DFT results

the reaction CH3NCO* → CH3N* + CO* on Ru(10-11); r2SCAN+rVV10//rev-vdW-DF2 (remark: the same calculation in rev-vdW-DF2 missed its lab check); activation barrier relative to the adsorbed reactant: 0.42 eV; Ea,app (from the gas-phase reactant): -2.00 eV
elementary step *BH → *B + *H on Mo(110); rev-vdW-DF2 (remark: this method missed its lab check); activation barrier relative to the adsorbed reactant: 0.42 eV